Simulation summary

| compound | system | functional | remark | result |
|---|---|---|---|---|
| amorphous Al2O3 with 7.2 OH per nm² | reaction O-H* + Hf(OiPr)4 → O-Hf(OiPr)3* + iPrOH (Hf(OiPr)4 = tetraisopropoxohafnium), 2.22 nm² cell, gas at 10 Pa | transition-state theory on r²SCAN+rVV10 | this method missed its lab check on sticking probabilities; a lower path may exist; includes a surface proton's move; one patch of a glass that a learned potential made; the slab has a lower form | Arrhenius activation energy referenced to the adsorbed state at 250 °C 0.33 eV; log10 of the forward prefactor in s⁻¹ at 250 °C, with the adsorbed state as the initial state 12.5; log10 of the forward rate constant from the adsorbed state (s⁻¹) at 250 °C 9.4 |
| clean TiN (100) facet | reaction TiBr4 → TiBr3* + Br* at a full inhibitor layer of butanethiol (bound by BuSH → C4H9S* + ½ H2; 5.6 per nm²), less one molecule per cell,, surface cell area 1.78 nm², p = 10 Pa | transition-state theory on rev-vdW-DF2//r²SCAN+rVV10 | not checked against measurements; an unconfirmed saddle; other bonds change too; the inhibitors move aside, over an unknown barrier; the product can fall back, so it assumes a further step that takes 1 s; the reference layer relaxed to a lower form; with estimated vibrations | log₁₀ of the net reaction rate per surface site (s⁻¹) at 250 °C, side reactions ignored -11.5; log₁₀ of the net reaction rate per surface site (s⁻¹) at 400 °C, side reactions ignored -11.8; log₁₀ of the net reaction rate per surface site (s⁻¹) at 550 °C, side reactions ignored -12.0 |
| amorphous HfO₂ film surface with an areal OH density of 6.7/nm² | reaction O-H* + Hf(MeCp)2Me(OMe) → O-Hf(MeCp)2Me* + MeOH (Hf(MeCp)2Me(OMe) = methoxo(methyl)bis(methylcyclopentadienyl)hafnium) at a full inhibitor layer of ethanol (bound by EtOH + OH* → C2H5O* + H2O; 5.9 per nm²), surface cell area 1.19 nm², p = 10 Pa | transition-state theory on optB88-vdW//r²SCAN+rVV10 | not checked against measurements; a surface atom is drawn up, over an unknown barrier; one patch of a glass that a learned potential made; the separated products may be too high; with estimated vibrations | Ea for desorption of the gaseous product (Arrhenius, 250 °C) 0.42 eV; log10(k_des/s⁻¹) of the gaseous product at 250 °C 11.6 |
| amorphous SiO2 with 4.1 OH per nm² | reaction [C4H10O2Si]H* + Ru(EtCp)2 → [C4H10O2Si]Ru(EtCp)* + EtCpH (Ru(EtCp)2 = bis(ethylcyclopentadienyl)ruthenium) at a full inhibitor layer of butyltrihydroxysilane (bound by Si(nBu)(OH)3 + H* → SiC4H11O2* + H2O; 2.8 per nm²), less one molecule per cell,, 1.45 nm² cell, gas at 10 Pa | transition-state theory on optB88-vdW//r²SCAN+rVV10 | not checked against measurements; an unconfirmed saddle; one patch of a glass that a learned potential made; the slab has a lower form; with estimated vibrations | Arrhenius activation energy referenced to the adsorbed state at 250 °C 2.01 eV; log10 of the reverse rate constant in s⁻¹ at 250 °C 3.9; log10 of the probability of reaction per gas-surface collision at 250 °C -14.4 |
| clean Cu(111) surface | reaction [C3H2N2]H* + Ru(EtCp)2 → [C3H2N2]Ru(EtCp)* + EtCpH (Ru(EtCp)2 = bis(ethylcyclopentadienyl)ruthenium) at a full inhibitor layer of imidazole (bound by imidazole → C3H3N2* + ½ H2; 6.1 per nm²), surface cell area 1.48 nm², p = 10 Pa | transition-state theory on rev-vdW-DF2//r²SCAN+rVV10 | not checked against measurements; from a constrained structure, not a true saddle; with estimated vibrations | log10 of the forward rate constant from the adsorbed state (s⁻¹) at 250 °C -33.3 |
| bare W(110) | reaction MoCl5 → MoCl4* + Cl* at a full inhibitor layer of octylphosphonic acid (bound by OctPO3H2 → PC8H18O3* + ½ H2; 5.4 per nm²), 1.48 nm² cell | rev-vdW-DF2//r²SCAN+rVV10 | not checked against measurements; includes a rearrangement of the surface; the inhibitors move aside, over an unknown barrier | reaction energy from the separated reactants to the adsorbed products -1.56 eV |
| clean Ru(0001) surface | reaction Ru(EtCp)2 → C14H17Ru* + H* (by C-H scission; Ru(EtCp)2 = bis(ethylcyclopentadienyl)ruthenium) at a full inhibitor layer of octylphosphonic acid (bound by OctPO3H2 → PC8H18O3* + ½ H2; 5.7 per nm²), less one molecule per cell,, surface cell area 1.57 nm², p = 10 Pa | transition-state theory on rev-vdW-DF2//r²SCAN+rVV10 | not checked against measurements; from a constrained structure, not a true saddle; the final products' energy is unknown; the reference layer relaxed to a lower form; with estimated vibrations | log₁₀ of the net reaction rate per surface site (s⁻¹) at 150 °C, side reactions ignored -37.6; log₁₀ of the net reaction rate per surface site (s⁻¹) at 250 °C, side reactions ignored -30.7; log₁₀ of the net reaction rate per surface site (s⁻¹) at 350 °C, side reactions ignored -26.0 |
| a-Si₃N₄ surface bearing 4.3 NH₂ groups and 4.3 NH groups per nm² | reaction [C7H5O2]* + Hf(NMe2)4 → NMe2* + [C7H5O2]Hf(NMe2)3 (Hf(NMe2)4 = tetrakis(dimethylamido)hafnium) at a full inhibitor layer of benzoic acid (bound by PhCOOH + NH2* → C7H5O2* + NH3; 4.3 per nm²), less one molecule per cell,, surface cell area 1.16 nm², p = 10 Pa | transition-state theory on HSE06-D3(BJ)//r²SCAN+rVV10 | not checked against measurements; from a constrained structure, not a true saddle; its edge-sharing tetrahedra may be unusually reactive; one patch of a glass that a learned potential made; the slab has a lower form; with estimated vibrations | log10 of the forward rate constant from the adsorbed state (s⁻¹) at 250 °C -36.8 |